At the RPBE//rev-vdW-DF2 level, the bond scission step SiCl2N(C(CH3)(NCH3))(CH3)* → SiClN(C(CH3)(NCH3))(CH3)* + Cl* on the Si termination of CoSi2(111) (remark: not checked against measurements) shows a reaction energy at infinite separation of the adsorbed species of 0.09 eV. At the PBEsol on r2SCAN geometries level, Co diffusing by the vacancy mechanism in ditungsten carbide [P-31m] (on W's site, paired with a vacancy of W, rich limits set by the pure elements or spontaneous vacancies, ignoring other compounds) (remark: the same calculation in r2SCAN missed its lab check; a lower path may be missing; diffusion in real samples may be far faster) shows an Ea for diffusion, equilibrium cv, W-rich of 4.33 eV and an Ea for diffusion, equilibrium cv, C-rich of 4.22 eV. At the ωB97M-V//ωB97X-D3(BJ) level, the gas-phase reaction HCl + SiH3OSiOSiH3 → SiHCl(OSiH3)2 (second reactant: a molecular model of a twofold Si, which is a silylene; surface modeled: silica) (remark: not checked against measurements) shows a singlet TS enthalpy relative to isolated reactants (T = 298 K) of 55.7 kJ/mol. According to r2SCAN+rVV10, Ce-doped m-HfO2 (P21/c), 9.38 cat% Ce (stress-free, one quasi-random Hf29Ce3O64 cell) (remark: not checked against measurements) has a relative energy with respect to the ferroelectric Pca2_1 phase of -19.8 meV per formula unit. According to HISS, a silicon divacancy (V(Si)–V(Si)) in 4H-silicon carbide (on the quasi-cubic site of Si and the quasi-cubic site of Si, net spin 3 μB at charge -1 and 4 μB at charge -2) (remark: the same atoms are lower as another defect; the spin is unsure; the pair isn't bound at some charges; one vibration describes it poorly; from an extrapolated curve; such values missed their lab check) has a Huang–Rhys factor S for relaxation in charge state -2 from the geometry of charge state -1 of 20. At the rev-vdW-DF2 level, the reaction Ru(cod)* → Ru(cyclo[CCH2CH2CHCHCH2CH2CH])* + H* on Ru(0001) (cod: 1,5-cyclooctadiene) shows a transition-state C–H bond length for the bond being broken of 1.53 angstrom, a modulus of the imaginary harmonic frequency of the transition structure on a rigid slab of 852 cm-1, a q_Bader(ads) at the TS of -0.04 e and a zero-point energy correction to the forward activation energy of -0.15 eV. According to r2SCAN on r2SCAN+rVV10 geometries, a surface O atom (bonded to Ga, Zn and In, and to Sn of the adsorbate; 1.7 Å below the adsorbate-free surface's top heavy atom) beside intact adsorbed Sn(NMe2)4 on clean amorphous InGaZnO4 surface (coverage 0.86 per nm²) (remark: one small patch, and a learned potential made the glass) has a Bader effective charge of oxygen in the ground state of -1.29 e and a Bader charge of O with the core hole (hole charge included) of -0.83 e. At the r2SCAN+rVV10//rev-vdW-DF2 level, the reaction of adsorbed MoF6 with adsorbed AlH2 to form adsorbed MoF5 and AlH2F on Mo(110) (remark: this method puts whole depositions too far uphill; an adsorbed state has a lower form, perhaps behind a barrier) shows a reaction energy at infinite separation of the adsorbed species of -2.71 eV. At the r²SCAN level, a free-standing 0.65 nm diameter [2-1-10] nanowire of VSi2 [P6222] (12 atoms per repeat, as V4Si8, 300 K, current along the wire) (remark: not checked against measurements; partly reconstructed from the ideal cut; magnetic here, unlike the bulk, perhaps spuriously; functionals differ widely on its moments) shows a conductance in the ballistic limit (Fermi energy shifted by -0.2 eV) of 1.76 G₀, a conductance in the ballistic limit (Fermi energy shifted by -0.1 eV) of 1.59 G₀, a conductance in the ballistic limit (Fermi energy shifted by +0.1 eV) of 1.31 G₀ and a conductance in the ballistic limit (Fermi energy shifted by +0.2 eV) of 1.47 G₀. According to HSE06 on r2SCAN+rVV10 geometries, non-polar orthorhombic (Pbcn) Hf0.5Zr0.5O2 with Al on 6.25% of the cation sites and Ta on 6.25% of the cation sites (stress-free, one quasi-random Hf14Zr14Al2Ta2O64 cell) (remark: not checked against measurements) has a shift of the highest occupied level from its position in the polar Pca2_1 phase, using anion alignment of -0.30 eV and a CBO with respect to the polar Pca21 phase, aligned at the anions of 0.03 eV. At the ωB97X-D3(BJ) level, gaseous RhH(acac)(OH) (acac: acetylacetonate) shows a μ of 4.37 D. According to r2SCAN on HSE06 geometries, a Ta-on-Hf substitution (Ta(Hf)) in baddeleyite-type hafnium oxide (charge -1, spin 1, about C1 symmetry, nucleus: Hf with 7 O at 2.04 to 2.26 Å, 3.39 Å from the atom with the most spin) has a net spin within the atom's Voronoi cell of 0.023 electrons. According to LDA on r2SCAN+rVV10 geometries, an isolated slab with 3 metal-atom layers built from bulk antipolar Pbca ZrO2 in the (201) orientation (indexed on a 10.1 × 5.3 × 5.1 Å cell, bare) (remark: not checked against measurements) has a bulk energy of the parent phase with respect to monoclinic P21/c bulk of 26.4 meV per cation. At the r2SCAN+rVV10 level, atomic H adsorbed on α-quartz SiO2(10-10) with 7.6 vicinal silanols per nm² (coverage 0.76 per nm²) (remark: this method missed its lab check) shows an adsorbate binding energy Eb (more negative = stronger binding) of -0.09 eV and an adsorption energy referenced to half a gas-phase H2 molecule of 2.25 eV. At the r2SCAN+rVV10 level, a (100)-cut slab of B1-AlN (Fm-3m) with 4 cationic layers and vacuum on both sides (bare) (remark: not checked against measurements; the k-mesh can miss a band edge) shows an E_vac − E_VBM averaged over both surfaces of 5.00 eV, a depth of the conduction band minimum below the vacuum level, averaged over both faces of 1.22 eV and a calculated VBM–CBM gap (counting any surface states) of 3.77 eV. According to r2SCAN+rVV10, CF3COOH adsorbed on H-terminated Si(100)-(2×1) with one H per dimer atom (coverage 0.85 per nm², intact) (remark: at best metastable, as a reacted form is lower in r2SCAN+rVV10) has a closest-contact distance between adsorbate H and surface H atoms not bonded to each other of 1.65 angstrom, a largest change in C–O bond distance upon adsorption of -0.012 angstrom, a largest change in O–H bond distance upon adsorption of 0.012 angstrom and a largest change in C–F bond distance upon adsorption of 0.005 angstrom. According to RPBE//rev-vdW-DF2, Ni(acac) adsorbed on Ni/Si-terminated NiSi(111) (acac: acetylacetonate) (remark: the same calculation in rev-vdW-DF2 missed its lab check) has a formation energy (reference phases: Ni(s), CH4(g), H2O(g), H2(g)) of 5.03 eV. At the PBEsol ΔSCF on r2SCAN+rVV10 geometries level, a C atom (in C6MoO6; bonded to O and Mo, and to N of the surface) of reacted Mo(CO)6 (turned into C6H2MoNO6 (with NH2 from the slab, on Si)) on amorphous Si3N4 with 4.3 NH2 and 4.3 NH per nm² (coverage 0.86 per nm²) (remark: not checked against measurements; one small patch, and a learned potential made the glass; the surface is metastable, as it has a lower form; other products may be lower; less sure, as electrons probably drifted into a level that the hole pulls down) shows a core-level C 1s binding-energy shift (relative to C bonded to O and Mo in gaseous hexacarbonylmolybdenum) of -2.39 eV. According to PBE0-D3(BJ), gaseous AlH2(vinyl) has a μ of 0.86 D, a highest occupied molecular orbital (HOMO) energy of -8.10 eV, a calculated frontier orbital energy gap of 6.42 eV, a vibrational zero-point energy of 143.9 kJ/mol, a standard absolute molar entropy, 298 K of 288 J/(mol K) and a strongest infrared absorption peak, harmonic wavenumber of 1914 cm-1. According to GGA-PBEsol, W ad-cluster of 6 atoms on Ti(0001) (lowest heaped or upright form) (remark: the program warned about an electronic state; the slab's magnetism may be an artefact) has a shortest W-W distance in the cluster of 2.42 angstrom, a min. distance to a surface titanium atom of 2.45 angstrom, a net spin magnetization of the cluster by Hirshfeld partitioning of 0.0 μB and a metal–support adhesion energy of the whole cluster, with the free cluster held in its adsorbed shape (positive if bound) of 21.30 eV. At the r2SCAN+rVV10 level, the reaction SiH3(g) + H* → SiH4(g) (abstraction by a radical) at a surface Ge atom on H-covered Ge(111) (1.25 nm² cell) shows a change in the reaction energy on including ZPE, for separated reactants going to separated products of 0.07 eV. At the r²SCAN level, substitutional Au (Au(C)) in diamond (carbon) shows a QTAIM charge of the Au atom with the defect in the +2 charge state of 0.58 e, a QTAIM charge of the Au atom with the defect in the -1 charge state of 0.35 e and a QTAIM charge of the Au atom with the defect in the -2 charge state of 0.25 e. According to r2SCAN on r2SCAN+rVV10 geometries, W dopant on the Ti sublattice at the (100)-plane 180° domain wall in tetragonal BaTiO3 (with a and b clamped to SrTiO3, charge +2, defect at (0.5, 0.5, 0.5) of the non-polar parent's cell, one defect per 65 Å² of wall) (remark: not checked against measurements; uncorrected for its images' field, which can attract the wall) has a defect–wall interaction energy, with attraction counted as positive of 0.002 eV and a magnitude of the energy change of the defect from one domain to the other of 0.000 eV. At the LAK on r2SCAN geometries level, an In atom (bonded to 6 O at 2.19 to 2.42 Å) in amorphous multicomponent oxide with In, Ga and Zn cations in a mole ratio of 5:1:6 (defect-free, quenched sample 3) (remark: such values missed their lab check, which had only other elements; a learned potential made the glass) shows a C_Q(¹¹⁵In) of 106 MHz.